Crystal; Symmetry; Functional; Mean density of states in a window of roughly ±0.4 eV centred on EF [states/eV per atom]
Ta8Ni3C; P422; r²SCAN; 0.718
Zr2Pt2S2Te3Se3; Cm, no. 8; GGA-PBEsol; 0.248